Simulation summary

Calculations on an Al atom occupying a Si lattice site (AlSi) in beta-Y2Si2O7 (1 in 6) with PET-OMat-S (machine-learned potential) yield a substitution energy E_sub of 1.76 eV. With DFT-LDA, we obtain for a S atom occupying a Se lattice site (SSe) in pseudocubic CdIn2Se4 (1 in 16) a substitution energy E_sub of -0.24 eV. With PET-OMat-S (machine-learned potential), we obtain for a substitutional Fe dopant (FeCo) in hcp Co (P6_3/mmc) (1 in 36) a substitution energy E_sub of 0.06 eV. With DFT (PBEsol), we obtain for a Ga atom occupying an Ir lattice site (GaIr) in pyrite-type IrO2 (1 in 8) a substitution energy E_sub of -2.16 eV. Calculations on a C atom occupying a N lattice site (CN) in TiN (1 in 16) with DFT (r2SCAN) (remark: doubtful: it includes the strain energy of another functional's geometry) yield a substitution energy E_sub of 1.54 eV. Calculations on Sb substituting for Te in a sheet of MoSTe (1 in 12) with DFT-LDA (remark: doubtful: it includes the strain energy of another functional's geometry) yield a substitution energy E_sub of 0.83 eV. Calculations on a Cl atom occupying an O lattice site (ClO) in pyrite-type RuO2 (1 in 16) with DFT-LDA (remark: doubtful: it includes the strain energy of another functional's geometry) yield a substitution energy E_sub of 3.13 eV. Calculations on Zn substituting for Al in YAlO3 (R-3c) (1 in 8) with DFT-LDA (remark: doubtful: it includes the strain energy of another functional's geometry) yield a substitution energy E_sub of 6.89 eV. Calculations on an As atom occupying a Si lattice site (AsSi) (next to 4 Si) in GeSi2 (P3m1) (1 in 16) with DFT (PBEsol) yield a substitution energy E_sub of 0.45 eV. With PET-MAD-S 1.6 (machine-learned potential), we obtain for Si substituting for Al (next to 6 Ni) in PtNi2CuAl6 (P3m1) (1 in 18) a substitution energy E_sub of 0.46 eV. With DFT-LDA, we obtain for a Bi atom occupying a Ge lattice site (BiGe) (3-fold site) in SnSi2CGe2 (P3m1) (under -2% of biaxial strain in the (0001) plane (on the ordered crystal's own axes), 1 in 8) (remark: doubtful: it includes the strain energy of another functional's geometry) a substitution energy E_sub of 1.86 eV. Calculations on Cl substituting for S in WMoSTe3 (P3m1) (1 in 4) with optB88-vdW (remark: doubtful: it includes the strain energy of another functional's geometry) yield a substitution energy E_sub of 1.16 eV. With r2SCAN+D3(BJ), we obtain for a Ti atom occupying a Bi lattice site (TiBi) (site 1 of 3) in Bi3SbSe3Te3 (P1) (1 in 9) a substitution energy E_sub of -1.44 eV. Calculations on Ga substituting for Ge in TiVSiGe (Pm) (under -0.8% of biaxial strain in the (010) plane (on the ordered crystal's own axes), 1 in 6) with PET-OMAD-S (machine-learned potential) yield a substitution energy E_sub of -0.02 eV. Calculations on a Ba atom occupying a K lattice site (BaK) in KAu5 (P6/mmm) (1 in 6) with DFT (PBE) yield a substitution energy E_sub of -1.41 eV. With SCAN, we obtain for a Sb atom occupying a Ge lattice site (SbGe) (3-fold site) in SnGe2SeTe2 (P3m1) (1 in 8) (remark: doubtful: it includes the strain energy of another functional's geometry) a substitution energy E_sub of 0.66 eV. Calculations on a F atom occupying an O lattice site (FO) (site 1 of 3) in ordered Mg0.4Zn0.6O (C2/m) (1 in 15) with SevenNet-0+D3(BJ) (machine-learned potential) yield a substitution energy E_sub of 1.08 eV. With DFT (PBEsol), we obtain for an O atom occupying a N lattice site (ON) (site 2 of 2) in beta-Si3N4 (1 in 24) (remark: doubtful: it includes the strain energy of another functional's geometry) a substitution energy E_sub of 1.21 eV. With r2SCAN+rVV10, we obtain for a Br atom occupying a Te lattice site (BrTe) (site 3 of 9) in Bi2Sb4Te9 (P1) (1 in 18) (remark: doubtful: it includes the strain energy of another functional's geometry) a substitution energy E_sub of -0.37 eV. Calculations on Er substituting for Ti in TiO2 (Pnma) (1 in 8) with DFT (PBEsol) yield a substitution energy E_sub of 2.18 eV. Calculations on P substituting for N in MoN (P63/mmc) (1 in 16) with DFT (PBE) (remark: doubtful: it includes the strain energy of another functional's geometry) yield a substitution energy E_sub of 1.73 eV. Calculations on a Cu atom occupying a Pt lattice site (CuPt) (site 2 of 3) in Pt3NiAl6 (P3m1) (1 in 9) with DFT (PBE) (remark: doubtful: it includes the strain energy of another functional's geometry) yield a substitution energy E_sub of 1.85 eV. With RPBE, we obtain for a Sb atom occupying a Cd lattice site (SbCd) in ordered Cd0.25Zn0.75Se (P-43m) (1 in 4) (remark: doubtful: it includes the strain energy of another functional's geometry) a substitution energy E_sub of 2.81 eV. With DFT (PBE), we obtain for a Bi atom occupying a Ti lattice site (BiTi) (site 1 of 2) in WTi3O8 (Cmmm) (1 in 6) a substitution energy E_sub of 5.51 eV.